Simulation summary

PET-MAD-S 1.6 (machine-learned potential) gives Ti3MoSi2 (Fmm2) a softest optical mode frequency at q = 0 (negative if unstable) of 150.7 cm-1. PET-OMat-S (machine-learned potential) predicts that MnFe2Ge3 (Cmmm) has a softest optical mode frequency at q = 0 (negative if unstable) of 139.7 cm-1. MACE-MPA-0+D3(BJ) (machine-learned potential) gives As6S2Te7 (C2/m) a softest optical mode frequency at q = 0 (negative if unstable) of -86.23 cm-1. rVV10 gives C38H40Cl6N6O2S2 (P-1) (at 2 gigapascals) a softest optical mode frequency at q = 0 (negative if unstable) of 35.51 cm-1. PET-MAD-S 1.6 (machine-learned potential) gives Al2CS (R-3m) a softest optical mode frequency at q = 0 (negative if unstable) of 106.9 cm-1. PET-OMat-S (machine-learned potential) gives TaTiPt2 (P4/mmm) a softest optical mode frequency at q = 0 (negative if unstable) of -93.41 cm-1. SevenNet-l3i5 (machine-learned potential) predicts that YCuSn2S4 (P2/m) has a softest optical mode frequency at q = 0 (negative if unstable) of -101.5 cm-1. DFT-PBEsol gives PtZn8 (I4/mmm) a softest optical mode frequency at q = 0 (negative if unstable) of 87.11 cm-1. PET-OMat-S+D3(BJ) (machine-learned potential) gives CaGa2SSe3 (P1) a softest optical mode frequency at q = 0 (negative if unstable) of 76.23 cm-1. PET-OMat-S (machine-learned potential) gives RuNi5Cu2 (P-6m2) a softest optical mode frequency at q = 0 (negative if unstable) of 46.31 cm-1. DFT-PBEsol predicts that Ag3TlHfS4 (P-43m) has a softest optical mode frequency at q = 0 (negative if unstable) of 41.78 cm-1, an average electronic part of the relative permittivity of 5.966, a n_avg (long-wavelength limit, mean over directions) of 2.442 and a signed birefringence (n_ε − n_ω) of 0.000. DFT-HSE06 gives Nb6MnTl (Pm-3) a softest optical mode frequency at q = 0 (negative if unstable) of 86.59 cm-1. PET-MAD-S 1.6 (machine-learned potential) gives Ga5N2As2Sb (Cm) a softest optical mode frequency at q = 0 (negative if unstable) of 61.01 cm-1. PET-MAD-S 1.6 (machine-learned potential) predicts that SrMg5Te6 (C2/m) has a softest optical mode frequency at q = 0 (negative if unstable) of 55.62 cm-1. DFT-PBEsol predicts that Fr3RbAu4 (Pmmm) has a softest optical mode frequency at q = 0 (negative if unstable) of 11.69 cm-1. DFT-PBEsol predicts that Pb2CdSnS4 (P4mm) has a softest optical mode frequency at q = 0 (negative if unstable) of -38.31 cm-1.